HSE06 run on La2CuAl6Si4 (space group R-3m, No. 166), (10-11) surface plane, 3.6 Å film finished: electron work function = 4.2 eV
r2SCAN run on BaAu2ZnIn (space group I-4m2, No. 119), (100) surface plane, 4.5 Å film finished: electron work function = 3.1 eV
PBEsol run on MoSn5 (space group I4/mcm), (100) surface, 3.6 Å film finished: electron work function = 4.4 eV
PBEsol run on Sr2Ag2Ge, (010)-oriented slab, about 12 Å thick (on the ordered crystal's own axes), with Au for the outermost Ag finished: electron work function = 3.0 eV
SCAN+rVV10 run on Ti2TaBi (space group P4/mmm), (110) surface, 12.3 Å film finished: electron work function = 4.3 eV
r2SCAN run on TaVSi (space group P4/nmm), (100) surface, 8.8 Å film finished: electron work function = 4.4 eV
r2SCAN+rVV10 run on Mo2CoNiSi2 (space group R3m, No. 160), (11-20) surface plane, 3.9 Å film finished: electron work function = 4.8 eV
HSE03 run on RuNiCu2 (space group R3m, No. 160), (11-20) surface plane, 7.7 Å film (remark: doubtful: the cells may be in different spin or electronic states, so their differences needn't come from the stated change) finished: electron work function = 4.3 eV
HSE06 run on MgScRhPt (space group F-43m, No. 216), (110) surface plane, 6.7 Å film finished: electron work function = 4.1 eV
HSE12 run on Ni2AgSn, (100)-oriented slab, about 9 Å thick ({0001} on the underlying hexagonal axes), with Sb for the outermost Sn finished: electron work function = 4.6 eV
PBEsol run on BaRh2In, (10-10) film, about 12 Å thick (on the ordered crystal's own axes), with Cu for the outermost Rh finished: electron work function = 3.4 eV
HSE06 run on Ni5AsTe2, free-standing 2D crystal finished: electron work function = 4.6 eV
r2SCAN+D3(BJ) run on Mo4AlS8 (space group I-4m2, No. 119), (001) surface plane, 14.5 Å film (remark: doubtful) finished: electron work function = 5.2 eV
r2SCAN run on CrB-type nickel monoboride, (001) surface plane, 8.9 Å film finished: electron work function = 5.2 eV
HSEsol run on SrAg5In (space group I-4m2, No. 119), (100) surface plane, 3.6 Å film finished: electron work function = 4.3 eV
HSE06 run on PuNiC2 (space group Amm2, No. 38), (010) surface plane, 4.5 Å film finished: electron work function = 3.6 eV
HSE12s run on ZrMoGe (space group Pnma, No. 62), (001) surface plane, 8.3 Å film finished: electron work function = 4.2 eV
HSE06 run on Mg4IrCu (space group P4/mmm), (101) surface, 9.1 Å film finished: electron work function = 3.1 eV
HSE06 run on YNi2CuGa4 (space group R-3m, No. 166), (11-20) surface plane, 10.1 Å film finished: electron work function = 4.3 eV
HSE12s run on Sc2HfIn3 (space group P4/mmm, No. 123), (110) surface plane, 8.9 Å film finished: electron work function = 3.8 eV
HISS run on NiCuAl2 (space group Fm-3m, No. 225), (110) surface plane, 8.2 Å film finished: electron work function = 4.9 eV
HSE06 run on MnAu2Sn6 (space group Immm, No. 71), (001) surface plane, 21.4 Å film (remark: doubtful) finished: electron work function = 4.4 eV
AM05 run on Si4C (space group R-3m), (11-20) surface, 5.2 Å film (remark: doubtful) finished: electron work function = 4.6 eV
r2SCAN+SOC run on MgZr3Pt2PdAl2 (space group Amm2), (010) surface, 6.2 Å film finished: electron work function = 3.7 eV
HSE06 run on Sr3Ca4, (101) film, about 9 Å thick ({710} on the underlying cubic axes), with Ba for the outermost Ca finished: electron work function = 2.4 eV
r2SCAN+SOC run on ZrNbGa (space group I4/mmm, No. 139), (100) surface plane, 3.8 Å film finished: electron work function = 3.7 eV
r2SCAN run on CoCu (space group R-3m, No. 166), (10-11) surface plane, 8.5 Å film finished: electron work function = 4.8 eV
HSE06 run on Mn2FeNi (space group I-4m2), (100) surface, 7.0 Å film (remark: doubtful) finished: electron work function = 4.2 eV
HSE06 run on IrGa2O6, (010)-oriented slab, about 10 Å thick (on the ordered crystal's own axes), with Se for the outermost O (remark: doubtful) finished: electron work function = 6.0 eV
PBEsol run on Ti6Al2C, (111)-oriented slab, about 14 Å thick (on the ordered crystal's own axes), with In for the outermost Al finished: electron work function = 4.5 eV
vdW-DF2 run on MnRhTe, (110)-oriented slab, about 11 Å thick (on the ordered crystal's own axes) finished: electron work function = 4.7 eV
PBEsol run on Zr5Ag (space group P4/mmm), (101) surface, 9.2 Å film finished: electron work function = 3.5 eV